Calculations on a free-standing (010) film of 6 cation layers cut from monoclinic (P21/c) HfO2 (with 1 × (O added as a peroxide) on each face per 26 Å² cell) with r²SCAN+rVV10 (remark: not checked against measurements) yield a surface stress along the cell's 5.09 Å edge (positive if tensile) of 0.62 N/m, a surface stress perpendicular to the cell's 5.09 Å edge (positive if tensile) of 5.42 N/m and a magnitude of the shear surface stress along the cell's 5.09 Å edge of 0.16 N/m.

With RPBE on r²SCAN+rVV10 geometries, we obtain for a P4mm BaTiO3(001) ferroelectric capacitor with RuO2-terminated SrRuO3(001) top and bottom electrodes in short circuit (17 cation planes thick, ending in BaO, cubic perovskite SrRuO3 strained to fit the film, abrupt single-domain model, with La in place of all the outermost cations at its top interface, polarized away from the top interface) (remark: not checked against measurements; sensitive to spin; a band edge is near the Fermi level in r2SCAN+rVV10, so carriers may spill into the film) an out-of-plane electric field in the film (negative if it opposes the polarization) of -0.8 MV/cm.

Calculations on the gas-phase dissociation HfI(NMe2) → Hf(NMe2) + I with r²SCAN-D4//ωB97X-D3(BJ) (remark: not checked against measurements; includes a large, rough spin-orbit shift) yield a bond dissociation energy at 0 K of 3.79 eV.

Calculations on gaseous Hf(O)H2⁺ (doublet, rearranged, cation of: dihydridooxohafnium) with ωB97X-D3(BJ) yield a Hf-O distance of 1.827 Å and a shortest Hf-H distance of 1.796 Å.

Calculations on a Zn atom (bonded to 4 O; 3.52 Å from the defect) at an O vacancy (charge +2; the missing O was bonded to 2 In and 2 Zn; nearest metals Zn at 2.2 Å, In at 2.4 Å, In at 2.4 Å, Ga at 3.0 Å and Zn at 3.5 Å) in InGaZnO4 in the amorphous phase with HSE06 on r²SCAN geometries (remark: such values missed their lab check; a learned potential made the glass; includes a lasting rearrangement of the glass) yield a quadrupole coupling C_Q of ⁶⁷Zn of 15.1 MHz.

With DFT-r2SCAN, we obtain for H_i near the interfaces of the HfO2/SiO2/Si(110) stack (2.7 Å into the amorphous SiO2 from interface 3, the second interface of SiO2 with HfO2, bonded to 1 O at charge +1, bonded to 1 Hf at charge -1, Fermi level at the VBM of Si, against H2 molecules) (remark: one site in one model; its depth differs with its charge; not checked against measurements) a formation energy (charge +1) of 0.41 eV and a formation energy (charge -1) of 1.90 eV.

With rev-vdW-DF2//r²SCAN+rVV10, we obtain for HfCl4 adsorbed on a full inhibitor layer of benzotriazole (bound by benzotriazole + OH* → C6H4N3* + H2O; 2.1 per nm²), less one molecule per cell, on OH-terminated amorphous SiO2 (4.1 OH nm⁻²) (simulation cell cross-section 1.45 nm²) (remark: not checked against measurements; one patch of a glass that a learned potential made; the reference layer relaxed to a lower form; the slab has a lower form) a molecular adsorption energy (negative if bound) of -1.15 eV.

Calculations on one HF molecule on free-standing graphene with a six-atom hole (one ring) whose 6 rim atoms are replaced by N (at the transition state for passing through) with r²SCAN+rVV10 (remark: within the noise) yield an imaginary wavenumber along the path with the sheet held still of 97 cm-1.